| compound | symmetry | theory | result |
|---|---|---|---|
| orthorhombic BaAl4S7 | Pmn2_1 | r2SCAN | shear modulus of elasticity 21 GPa; Young's modulus of elasticity 52 GPa |
| triclinic Zn4CoSn3P16O48 | P1 | r2SCAN | cell volume per atom 13.0 Å^3/atom |